Calculated properties

ordered Ga0.5Al0.5N in P3m1 was studied in PBE, where its electron effective mass equals 0.24 m₀. Cs4MgAs2Cl12 in R-3m (+1% biaxial strain in the (10-10) plane) was studied in PBEsol (remark: doubtful), where its electron effective mass equals 0.55 m₀. Within PBE, Ba2InTaO6 in P4/mmm ((110) plane strained biaxially by -0.5%) (remark: doubtful) is found to have an electron effective mass of 0.45 m₀. thortveitite-type Sc2Si2O7 ((001) plane strained biaxially by +2%) was studied in PBE, where its electron effective mass equals 2.14 m₀. Within r2SCAN+D3(BJ), ordered Ga0.875Al0.125P in P-4m2 (+2.4% biaxial strain in (001), no Poisson relaxation) is found to have an electron effective mass of 0.33 m₀. Ba4MgZnAs4 in I222 (-0.75% biaxial strain in the (001) plane) was studied in PBE, where its electron effective mass equals 0.36 m₀. Within optB88-vdW, Rb2ScAgBr6 in Fm-3m ((111) plane strained biaxially by +1.5%) is found to have an electron effective mass of 0.52 m₀. Within r2SCAN+rVV10, Rb4Pd3Ni3S8 in C2 is found to have an electron effective mass of 1.03 m₀.